{"compound": "orthorhombic CH3Br", "space_group": "Cmc2_1, No. 36", "method": "rVV10", "atomic volume [A^3/atom]": 12.8}
{"compound": "tetragonal Cu2In", "space_group": "I4/mmm, No. 139", "method": "r2SCAN meta-GGA", "ΔEf [eV/atom]": 0.03, "lab value": "Cu2In (η, P63/mmc): formation enthalpy = -0.0829 eV/atom"}
{"compound": "tetragonal BeFeSi", "space_group": "I4mm, No. 107", "method": "SevenNet-l3i5+D3(BJ) (machine-learned potential)", "atomic volume [A^3/atom]": 9.4}
{"compound": "MoCu5", "space_group": "P-62m", "method": "r2SCAN meta-GGA", "ΔEf [eV/atom]": 0.24}